Calculated properties

r2SCAN meta-GGA run on PtSr2 [I4/mcm] finished: magnetic moment = 0.00 μB/atom